Q: What does r2SCAN+D3(BJ) give for F substituting for S (site 7 of 7) in W3ReS7Se (space group P3m1) (1 in 21)?
A: The DOS near EF (about ±0.4 eV) is 0.298 states/eV per atom.

Q: What does GGA-PBEsol give for a neutral O interstitial in VZn2Ga (space group P4/mmm) (32-atom cell)?
A: The DOS near EF (about ±0.4 eV) is 0.522 states/eV per atom, the spin polarization P close to the Fermi level is 10.19 %, the total spin magnetic moment of the cell is 1.57 μB and the largest local spin magnetic moment μ_spin is 0.528 μB.

Task: estimate the TM result for C1 Ge1 V2 (space group R3m, no. 160).
Answer: DOS near EF (about ±0.4 eV) 0.659 states/eV per atom

Task: estimate the r2SCAN+SOC result for O_N in inverse perovskite Sc3InN (1 of 8 replaced).
Answer: DOS near EF (about ±0.4 eV) 0.493 states/eV per atom